DFT results

| formula | symmetry | system | functional | remark | result |
|---|---|---|---|---|---|
| near-interfacial oxygen vacancy in the Al2O3/GaN(0001) system | - | 1.7 Å into the amorphous Al2O3 from interface 2, the N face, (000-1), of GaN against Al2O3, total charge +1, reaction: H in the O vacancy → the vacancy + H on a nearby anion | HISS | one path at one site in one model; an end point may not be fully relaxed; more than one step, with one saddle converged; not checked against measurements | activation barrier in the forward direction 3.09 eV |
| Si0.5Ge0.5(100)(2×1) with two Cl per dimer (one on each atom) | - | etch step (*Ge)GeCl3 + H(g) → *Ge• + GeHCl3(g) (H• breaking the last Ge-Ge back bond; once the site has reacted with 2 Cl2), at a site with one Ge that starts bonded to Cl at 2.17, Cl at 2.17, Cl at 2.19 and Ge at 2.57 Å, whose 2.57 Å bond breaks, 1.22 nm² cell | transition-state theory on RPBE//r2SCAN+rVV10 | r2SCAN+rVV10 missed its lab check on barriers; a lower path may exist; includes the strain of a crowded layer; one random arrangement of the alloy; semilocal DFT tends to lower or remove radicals' barriers | log10(r/s⁻¹) for barrier crossing per vacant site from the gas at 1 Torr and 25 °C -2.9; log10(r/s⁻¹) for barrier crossing per vacant site from the gas at 1 Torr and 250 °C 0.5; log10(r/s⁻¹) for barrier crossing per vacant site from the gas at 1 Torr and 600 °C 2.4 |
| the aqueous oxidation of the Si-Si bond of SiH3-SiH3 (a cluster model of silicon) by H2O2 | - | no further explicit waters, etchant at 1 mol/L, one-step oxidation | ωB97M-V/SMD//B3LYP-D4 | this method missed its lab check; the change with temperature is unreliable | Δ‡G at 80 °C (greatest increase from the reactants or any preceding local minimum) 167.2 kJ/mol; log₁₀(k_TST/s⁻¹) per bond (80 °C, [etchant] = 1 M) -11.9 |
| bare CoSi2(111), ending in a Si-Co-Si trilayer | - | ordered monolayer of the carboxylic acid C9H18O2 (R-COOH → RCOO* + ½ H2, R = octyl), areal density 5.47 nm⁻², 2-molecule supercell | rev-vdW-DF2 | this kind of calculation missed its lab check; includes a rearrangement of the surface | z_max(molecules) − z_max(uncoated surface), excluding H atoms 12.2 angstrom |
| NiSi | Pnma | Be on Ni's site, rich limits set by the pure elements or spontaneous vacancies, ignoring other compounds | r2SCAN | not checked against measurements | defect formation energy of dissolved Be, Ni-rich chemical potentials, bulk Be reference 2.00 eV; defect formation energy of dissolved Be, Si-rich chemical potentials, bulk Be reference 1.05 eV |
| reaction NiCp(NO)* → Ni(NO)* + (Cp)* on Al/Ni-terminated NiAl(110) precovered with 12.8 Al per nm² | - | cell cross-section 0.94 nm^2 | rev-vdW-DF2 | the surface itself rearranges | stretched Ni-C bond length in the TS geometry (bond breaking) 2.67 angstrom; absolute value of the transition-state imaginary frequency, frozen slab 35 cm⁻¹; net adsorbate charge at the transition state from Bader analysis -4.33 e; ZPE(TS) − ZPE(reactant state) -0.01 eV |
| indium zinc oxide (amorphous, 5 In per 1 Zn) | - | Zn atom (neighbours O at 1.93, 2.02 and 2.08 Å; H at 1.73 Å; nearest metal In at 3.09 Å; 1.73 Å from the defect) at an O vacancy holding one H (charge +1; as H on metal; the missing O was bonded to 2 In and 2 Zn; nearest metals Zn at 1.9 Å, In at 2.2 Å, In at 2.3 Å, Zn at 2.7 Å and In at 3.8 Å) | LAK ΔSCF on r2SCAN geometries | not checked against measurements; a learned potential made the glass; without the cell's charged background, about 0.2 eV higher per unit of positive charge | Zn 2p BE shift vs. mean Zn BE of the defect-free film 0.31 eV |
| In_Hf defect near the interface between amorphous HfO2 and the amorphous InGaZn4O7 beneath it | - | layer: amorphous HfO2, distance from interface 2: 6.0 Å, bonded atoms: 6 O | HISS | one site in one model; a metastable level in HSE06; involves a charge at which the stack's own anions bond to each other; the same calculation in HSE06 missed its lab check | defect level (+1/0) above E_V of a-InGaZn4O7 2.54 eV |
| gas-phase dissociation VCl3(OSiMe3) → VCl3 + OSiMe3 | - | - | r2SCAN-D4//ωB97X-D3(BJ) | not checked against measurements | bond dissociation energy at 0 K 4.23 eV |
| amorphous In-Ga-Zn oxide (In:Ga:Zn = 1:4:1) | - | Ga atom (bonded to 6 O at 1.88 to 2.20 Å), defect-free, quenched sample 7 | LAK on r2SCAN geometries | such values missed their lab check; a learned potential made the glass; the sign means little, as η is near 1 | gallium-71 quadrupolar coupling C_Q -19.2 MHz |
| the aqueous cleavage of the Si-O bond of SiF-O at a corner of the cube Si8O12, whose other corners bear H (a cluster model of SiO2) by HF with H3O⁺ | - | 3 further explicit waters, etchant at 1 mol/L, its parts already together, associative path | B3LYP-D4/C-PCM | this method missed its lab check | G(top) − G(bottom) at 25 °C for the two points that set the ωB97M-V barrier 78.7 kJ/mol |
| OH-terminated α-cristobalite SiO2(101) with 4.9 single Si-OH groups per nm² | - | band of the O-H stretch of OH bonded to Hf (the 3rd highest in wavenumber of 3 such; one mode per cell) at the reacting site before the step Hf-O-H* + Zr(NMe2)4 → Hf-O-Zr(NMe2)3* + HNMe2 (earlier: HfCl4 binds at O-H and loses Cl as HCl, then H2O replaces the grafted group's Cl with OH, releasing HCl (three times)), supercell cross-section 1.6 nm² | rev-vdW-DF2 | not checked against measurements | infrared band strength per cell for out-of-plane polarisation 19 km/mol |
| HfSiO4 | I41/amd | Sc on Hf's site, charge +1, spin 1, about C1 symmetry, nucleus: O with 1 Si at 1.65 Å and 2 Hf at 2.18 to 2.28 Å, 4.39 Å from the atom with the most spin | PBEsol on HSE06 geometries | a lower, rearranged state exists | ¹⁷O isotropic hyperfine coupling constant -10.4 MHz; ¹⁷O anisotropic HFCC A_aniso (A∥ = A_iso + 2A_aniso) -16.8 MHz; quadrupolar coupling constant χ of oxygen-17 2.64 MHz; N↑ − N↓ in the atom's Voronoi cell 0.214 electrons |
| a-Si:H (10% H, H12Si108 cell) | - | reaction Si-H + CH3OH → Si-OCH3 + H2 of one molecule with one Si-H bond, d(Si–H) = 1.5 Å, site selected for a low-lying TS, Si attacked (Si–H 1.50 Å, Si–Si 2.35, 2.45, 2.49 Å), H leaving (bonded to 1 Si) | rev-vdW-DF2 on r2SCAN+rVV10 geometries | barely checked against measurements; a learned potential made the glass; other bonds change too; probably about 0.2 eV too low, to judge by coupled cluster on molecules | activation energy relative to the molecule's lowest-energy state next to the bond 1.54 eV |
| oxidation of the Si–Ge bond in the SiGe cluster model SiH3-GeH3 by H2SO5 in aqueous solution | - | extra explicit H2O: 3, etchant: 1 M and preassociated, oxidation: single-step | ωB97M-V/C-PCM//B3LYP-D4 | this method missed its lab check; ωB97M-V's barriers for Ge and SiGe are far above those from measured etch rates | Δ‡G at 25 °C (greatest increase from the reactants or any preceding local minimum) 153.5 kJ/mol; log10(k_Eyring/s⁻¹) per bond at 25 °C with 1 mol/L pre-associated etchant -14.1 |
| dissociation of adsorbed HI into adsorbed H and I on Mo(110) with 2.9 preadsorbed (CH3)3CN per nm² | - | cell cross-section 1.75 nm^2 | optB88-vdW//rev-vdW-DF2 | the same calculation in rev-vdW-DF2 missed its lab check on clean surfaces' barriers; the saddle is mainly another motion than the bond's breaking | forward barrier E_a,fwd, referenced to the adsorbed reactant 0.11 eV; reverse activation energy relative to the separately adsorbed products 2.71 eV |